- amorphous SiO2 with 4.1×10¹⁴ OH/cm², reaction O-H* + Ru(acac)2(CO)2 → O-Ru(acac)(CO)2* + Hacac (Ru(acac)2(CO)2 = bis(acetylacetonato)dicarbonylruthenium) at a full inhibitor layer of bis(dimethylamino)dimethylsilane (bound by SiMe2(NMe2)2 + H* → SiC4H12N* + C2H7N; 2.1 per nm²), 1.45 nm² cell, gas at 10 Pa: transition-state theory on rev-vdW-DF2//r2SCAN+rVV10 (remark: not checked against measurements; a structure isn't fully relaxed; from a constrained structure, not a true saddle; one patch of a glass that a learned potential made; the slab has a lower form; the top may be a constrained point on the way into the layer; with estimated vibrations) log10 of the rate constant from the adsorbed state in s⁻¹ at 250 °C -13.8
- amorphous HfO2 with 6.7×10¹⁴ OH/cm², reaction O-[C4H12NSi]* + HfCp2Cl2 → O-Hf(C5H5)2Cl* + [C4H12NSi]Cl (HfCp2Cl2 = dichlorobis(cyclopentadienyl)hafnium) at a full inhibitor layer of bis(dimethylamino)dimethylsilane (bound by SiMe2(NMe2)2 + H* → SiC4H12N* + C2H7N; 1.7 per nm²), less one molecule per cell,, 1.19 nm² cell, gas at 10 Pa: transition-state theory on rev-vdW-DF2//r2SCAN+rVV10 (remark: not checked against measurements; an unconfirmed saddle; one patch of a glass that a learned potential made; with estimated vibrations) log10 of the rate constant from the adsorbed state in s⁻¹ at 250 °C -10.9
- amorphous Si3N4 with 4.3×10¹⁴ cm⁻² NH2 and 4.3×10¹⁴ cm⁻² NH, reaction [C5H7O2]* + TiCl4 → Cl* + [C5H7O2]TiCl3 at a full inhibitor layer of acetylacetone (enol) (bound by Hacac + NH2* → C5H7O2* + NH3; 3.4 per nm²), less one molecule per cell,, 1.16 nm² cell, gas at 10 Pa: transition-state theory on rev-vdW-DF2//r2SCAN+rVV10 (remark: not checked against measurements; its edge-sharing tetrahedra may be unusually reactive; one patch of a glass that a learned potential made; the slab has a lower form; with estimated vibrations) log10 of the rate constant from the adsorbed state in s⁻¹ at 250 °C -12.4
- bare (110) face of tungsten, reaction HfCl4 → HfCl3* + Cl* at a full inhibitor layer of tris(dimethylamino)(methyl)silane (bound by SiMe(NMe2)3 → SiC5H15N2* + C2H6N*; 1.3 per nm²), less one molecule per cell,, 1.48 nm² cell, gas at 10 Pa: transition-state theory on rev-vdW-DF2//r2SCAN+rVV10 (remark: not checked against measurements; with estimated vibrations) log10 of the rate constant from the adsorbed state in s⁻¹ at 250 °C 9.4
- amorphous Al2O3 with 7.2×10¹⁴ OH/cm², reaction Mo(MeCp)(CO)2(NO) → Mo(MeCp)(CO)(NO)* + CO (Mo(MeCp)(CO)2(NO) = dicarbonyl(methylcyclopentadienyl)(nitrosyl)molybdenum) at a full inhibitor layer of acetic acid (bound by AcOH + OH* → C2H3O2* + H2O; 5.4 per nm²), less one molecule per cell,, 1.11 nm² cell, gas at 10 Pa: transition-state theory on optB88-vdW//r2SCAN+rVV10 (remark: not checked against measurements; one patch of a glass that a learned potential made; the reference layer relaxed to a lower form; the slab has a lower form; with estimated vibrations) log10 of the rate constant from the adsorbed state in s⁻¹ at 250 °C -17.9